First-principles data

Compound & Case & Functional & Remark & Result \\
\hline
amorphous SiO$_2$ surface with an OH density of 4.1 nm⁻² and chemisorbed O-Co(C$_5$H$_5$)* formed when cobaltocene reacts at O-H* and releases CpH & reaction Co(C5H5)* + H2 → CoH* + CpH, 1.45 nm² cell & r2SCAN+rVV10 & not checked against measurements; one patch of a glass that a learned potential made; the precursor's own reaction is doubtful; the slab has a lower form & reaction energy (from the separated reactants to the adsorbed products) 0.09 eV; reaction energy (from the separated reactants to the separated products) 2.08 eV; desorption energy of the gaseous product 1.99 eV \\
amorphous HfO$_2$ surface bearing 6.7 OH groups per nm² & reaction O-[C5H10F3Si]* + Hf(NMe2)4 → O-Hf(NMe2)3* + [C5H10F3Si]NMe2 (Hf(NMe2)4 = tetrakis(dimethylamido)hafnium) at a full inhibitor layer of (dimethylamino)dimethyl(3,3,3-trifluoropropyl)silane (bound by SiMe2(C2H4CF3)(NMe2) + H* → SiC5H10F3* + C2H7N; 1.7 per nm²), 1.19 nm² cell & optB88-vdW//r2SCAN+rVV10 & not checked against measurements; one patch of a glass that a learned potential made; other bonds change too & reaction energy (from the separated reactants to the adsorbed products) -0.96 eV; reaction energy (from the separated reactants to the separated products) -0.31 eV \\
clean tungsten (110) surface & reaction Mo(cht)(CO)3 → C10H7MoO3* + H* (by C-H scission; Mo(cht)(CO)3 = tricarbonyl(cycloheptatriene)molybdenum) at a full inhibitor layer of ethanol (bound by EtOH → C2H5O* + ½ H2; 6.7 per nm²), less one molecule per cell,, 1.48 nm² cell & rev-vdW-DF2//r2SCAN+rVV10 & not checked against measurements; the inhibitors move aside, over an unknown barrier; the reference layer relaxed to a lower form & reaction energy (from the separated reactants to the adsorbed products) 1.25 eV \\
bare Cu(110) & reaction MoO2Cl2 → MoO2Cl* + Cl* at a full inhibitor layer of (dimethylamino)trimethylsilane (bound by SiMe3(NMe2) → SiC5H14N* + ½ H2; 1.9 per nm²), less one molecule per cell,, 1.08 nm² cell & rev-vdW-DF2//r2SCAN+rVV10 & not checked against measurements & reaction energy (from the separated reactants to the adsorbed products) -2.34 eV \\
amorphous MoO3 with 4.1 OH per nm² (a model of molybdenum's native oxide) & reaction O-H* + MoCl5 → O-MoCl4* + HCl at a full inhibitor layer of bis(dimethylamino)dimethylsilane (bound by SiMe2(NMe2)2 + H* → SiC4H12N* + C2H7N; 2.0 per nm²), 1.46 nm² cell & optB88-vdW//r2SCAN+rVV10 & not checked against measurements; one patch of a glass that a learned potential made & reaction energy (from the separated reactants to the adsorbed products) -0.91 eV; reaction energy (from the separated reactants to the separated products) -0.57 eV \\
TiN(100) (clean surface) & reaction RuCpEt(CO)2 → Ru(C5H5)(CO)2* + Et* (RuCpEt(CO)2 = dicarbonyl(cyclopentadienyl)(ethyl)ruthenium) at a full inhibitor layer of acetic acid (bound by AcOH → C2H3O2* + ½ H2; 5.6 per nm²), 1.78 nm² cell & rev-vdW-DF2//r2SCAN+rVV10 & not checked against measurements; a product has no bond to the surface, and might desorb; other bonds change too & reaction energy (from the separated reactants to the adsorbed products) 1.59 eV \\
2×1 reconstruction of Si(100) with one NH$_2$ and one H coadsorbed on each dimer and NH$_2$ at the same end of every dimer in a row & reaction Si-H* + Ru(tmm)(CO)3 → Si-Ru(CO)3(tmm·H)* (Ru(tmm)(CO)3 = tricarbonyl(trimethylenemethane)ruthenium), 1.18 nm² cell & optB88-vdW//r2SCAN+rVV10 & not checked against measurements & reaction energy (from the separated reactants to the adsorbed products) -0.62 eV \\
w-CoO(0001) with a bridging OH density of 5.7 × 10¹⁴ cm⁻² (Co native oxide model) & reaction C2H5O* → C2H4O + H* at a full inhibitor layer of ethanol (bound by EtOH + OH* → C2H5O* + H2O; 5.7 per nm²), 1.40 nm² cell & HSE06-D3(BJ)//r2SCAN+rVV10 & r2SCAN+rVV10 missed its lab check on layers' densities and losses & reaction energy (to the adsorbed products) 1.34 eV; reaction energy (to the separated products) 2.24 eV; desorption energy of the gaseous product 0.90 eV \\
clean ruthenium (0001) surface & reaction Ru(tmm)(CO)3 → Ru(tmm)(CO)2* + CO* (Ru(tmm)(CO)3 = tricarbonyl(trimethylenemethane)ruthenium) at a full inhibitor layer of phenol (bound by phenol → C6H5O* + ½ H2; 2.5 per nm²), 1.57 nm² cell & r2SCAN+rVV10 & not checked against measurements; the inhibitors move aside, over an unknown barrier & reaction energy (from the separated reactants to the adsorbed products) -0.39 eV \\
bare NiAl(110) & reaction Hf(NEtMe)4 → C12H31HfN4* + H* (by C-H scission; Hf(NEtMe)4 = tetrakis(ethylmethylamido)hafnium), 0.92 nm² cell & r2SCAN+rVV10 & not checked against measurements & reaction energy (from the separated reactants to the adsorbed products) -1.77 eV \\
bare cubic TaN(100), distorted & reaction Ru(dmbd)(CO)3 → RuC9H10O3* (in which its C bonds to the surface's N; Ru(dmbd)(CO)3 = tricarbonyl(2,3-dimethylbutadiene)ruthenium), 1.54 nm² cell & r2SCAN+rVV10 & not checked against measurements; a structure isn't fully relaxed; the ideal slab's distortion is peculiar to this cell & reaction energy (from the separated reactants to the adsorbed products) -2.93 eV \\
amorphous Si$_3$N$_4$ surface with 4.3 NH$_2$ nm⁻² and 4.3 NH nm⁻² & reaction [C9H21NO3Si]H* + HfCl4 → [C9H21NO3Si]HfCl3* + HCl at a full inhibitor layer of (3-aminopropyl)triethoxysilane (bound by APTES → SiC9H22NO3* + H*; 1.7 per nm²), less one molecule per cell,, 1.16 nm² cell & r2SCAN+rVV10 & not checked against measurements; its edge-sharing tetrahedra may be unusually reactive; one patch of a glass that a learned potential made; the slab has a lower form & reaction energy (from the separated reactants to the separated products) -0.19 eV \\
adsorbate-free (010) face of NiSi (Miller indices referred to the Pnma cell with b shortest) & reaction Hf(NEtMe)4 → C12H31HfN4* + H* (by C-H scission; Hf(NEtMe)4 = tetrakis(ethylmethylamido)hafnium), 2.26 nm² cell & rev-vdW-DF2//r2SCAN+rVV10 & not checked against measurements; the slab has a lower form & reaction energy (from the separated reactants to the adsorbed products) -1.88 eV \\
OH-terminated hexagonal La$_2$O$_3$(0001) at a coverage of 10.0 OH nm⁻² & reaction [C6H6N]* + MoO2Cl2 → Cl* + [C6H6N]MoO2Cl at a full inhibitor layer of aniline (bound by aniline + OH* → C6H6N* + H2O; 3.3 per nm²), 1.20 nm² cell & rev-vdW-DF2//r2SCAN+rVV10 & not checked against measurements; other bonds change too; the slab has a lower form; the surface has many forms, and lower ones may exist & reaction energy (from the separated reactants to the adsorbed products) -1.50 eV \\
amorphous Al2O3 with 7.2 OH per nm², carrying the product of O-H* + Ru(C6H6)(chd) → O-Ru(C6H6)(chd·H)* & reaction Ru(C6H6)(chd·H)* + H2 → RuH(C6H6)* + chd·H2, 1.11 nm² cell & optB88-vdW//r2SCAN+rVV10 & not checked against measurements; one patch of a glass that a learned potential made; the slab has a lower form & reaction energy (from the separated reactants to the adsorbed products) 0.44 eV; reaction energy (from the separated reactants to the separated products) 1.52 eV; desorption energy of the gaseous product 1.08 eV \\
bare Mo(110) & reaction MoCl5 → MoCl4* + Cl* at a full inhibitor layer of phenylphosphonic acid (bound by PhPO3H2 → PC6H6O3* + ½ H2; 2.0 per nm²), 1.54 nm² cell & optB88-vdW//r2SCAN+rVV10 & not checked against measurements; other bonds change too; the inhibitors move aside, over an unknown barrier & reaction energy (from the separated reactants to the adsorbed products) -3.35 eV \\
bare Co(0001) & reaction Ru(tmm)(CO)3 → Ru(tmm)(CO)2* + CO* (Ru(tmm)(CO)3 = tricarbonyl(trimethylenemethane)ruthenium) at a full inhibitor layer of trimethoxy(propyl)silane (bound by Si(nPr)(OMe)3 → SiC6H15O3* + ½ H2; 1.4 per nm²), 1.47 nm² cell & optB88-vdW//r2SCAN+rVV10 & not checked against measurements; the inhibitors move aside, over an unknown barrier & reaction energy (from the separated reactants to the adsorbed products) -2.26 eV \\
Si0.5Ge0.5(100)-(2×1), with one H on each dimer atom & reaction Ge-H* + MoCl5 → Ge-MoCl4* + HCl, 1.22 nm² cell & HSE06-D3(BJ)//r2SCAN+rVV10 & not checked against measurements; one random arrangement of the alloy & reaction energy (from the separated reactants to the adsorbed products) -1.14 eV; reaction energy (from the separated reactants to the separated products) -0.99 eV; desorption energy of the gaseous product 0.15 eV \\
hydroxylated monoclinic ZrO2(-111), with 4.5 bridging OH per nm² & reaction [C2H5O]* + Ru(tmm)(CO)3 → [C2H5O]Ru(tmm)(CO)2* + CO (Ru(tmm)(CO)3 = tricarbonyl(trimethylenemethane)ruthenium) at a full inhibitor layer of ethanol (bound by EtOH + OH* → C2H5O* + H2O; 4.5 per nm²), 1.33 nm² cell & optB88-vdW//r2SCAN+rVV10 & not checked against measurements & reaction energy (from the separated reactants to the adsorbed products) 1.28 eV; reaction energy (from the separated reactants to the separated products) 1.31 eV \\
disordered RuO$_2$ adlayer on Ru(0001) with surface OH coverage of 3.8 per nm² (model of native RuOx on Ru) & reaction O-H* + Mo(NtBu)2(NMe2)2 → O-Mo(NtBu)2(NMe2)* + HNMe2 (Mo(NtBu)2(NMe2)2 = bis(tert-butylimido)bis(dimethylamido)molybdenum), 1.57 nm² cell & r2SCAN+rVV10 & not checked against measurements; one patch of a glass that a learned potential made & reaction energy (from the separated reactants to the adsorbed products) -3.27 eV; reaction energy (from the separated reactants to the separated products) -2.44 eV; desorption energy of the gaseous product 0.83 eV \\
amorphous WO3 with 4.1 OH per nm² (a model of tungsten's native oxide), carrying the product of O-H* + Ru(C6H6)(chd) → O-Ru(C6H6)(chd·H)* & reaction Ru(C6H6)(chd·H)* + H2 → RuH(C6H6)* + chd·H2, 1.46 nm² cell & ωB97M-V//r2SCAN+rVV10 & not checked against measurements; one patch of a glass that a learned potential made; other bonds change too; the gaseous product is hardly bound there & reaction energy (from the separated reactants to the adsorbed products) 0.14 eV \\
4H-SiC(0001) with each outermost Si atom capped by a single OH & reaction Ru(PhEt)(Et-chd) → Ru(PhEt)* + Et-chd (with further changes of bonds; Ru(PhEt)(Et-chd) = (1-ethyl-1,4-cyclohexadiene)(ethylbenzene)ruthenium), 0.98 nm² cell & rev-vdW-DF2//r2SCAN+rVV10 & not checked against measurements; on the hexagonally stacked one of this polytype's two terraces & reaction energy (from the separated reactants to the separated products, with the surface annealed) 1.66 eV \\